Calculated properties

* TiN(111), with a full layer of F in the places of the next N, HfCl4 adsorbed, 0.93 nm² cell: r2SCAN+rVV10 shortest adsorbate–surface Hf–F distance (Hf of the adsorbate, F of the surface) 3.47 angstrom, net Bader charge on the adsorbed molecule 0.03 e